DFT results

Calculations on trimolybdenum silicide (Mo3Si) [Pm-3n, no. 223] (Mo-rich by 0.2 at.%) with r²SCAN + dilute-defect thermodynamics (remark: this method missed its lab check on diffusion in compounds) yield an effective activation energy for Mo vacancy-mediated diffusion at 300 °C (formation + migration) of 3.92 eV, an effective activation energy for Si vacancy-mediated diffusion at 300 °C (formation + migration) of 6.20 eV, an apparent diffusion activation energy at 300 °C, Mo antisite–vacancy complex mechanism, formation plus migration of 5.59 eV, an apparent diffusion activation energy at 300 °C, Si antisite–vacancy complex mechanism, formation plus migration of 7.84 eV, an effective activation energy for divacancy-mediated diffusion at 300 °C (formation + migration) of 6.16 eV and an effective activation energy for diffusion via the Mo interstitial at 300 °C (formation + migration) of 7.99 eV.